DFT results

[r2SCAN] Y2FeRuSi2 (P-4m2, #115): 4d-projected electron count per Y site in the occupied bands = 2.1, occupied Y 4d band centre relative to E_F = -2.03 eV, 3d-projected electron count per Fe site in the occupied bands = 6.7, occupied Fe 3d band centre relative to E_F = -2.78 eV, 4d-projected electron count per Ru site in the occupied bands = 7.5, occupied Ru 4d band centre relative to E_F = -2.63 eV
[r2SCAN] Sr2CeZrO6 (P21/c, #14): conduction-band density-of-states effective mass = 49 mₑ, conduction band effective density of states N_c at room temperature = 8.6e+21 cm^-3, energy separation between the two lowest conduction bands = 0.00 eV, m_h* = 4.9 mₑ, m_h* (DOS) = 15 mₑ, valence-band effective DOS at room temperature = 1.5e+21 cm^-3
[r2SCAN+U] Na4LiV3O8 (C2/m, #12): m_e*[100] = 12 mₑ, m_e* along b = 20 mₑ
[r2SCAN+U] SrCo(SeO4)2 (R-3, #148): shear elastic modulus = 33.0 GPa, Young modulus = 83.7 GPa, Poisson's coefficient ν = 0.27, density = 4.67 g cm⁻³, inverse volume compressibility = 58.3 GPa, A_U = 0.62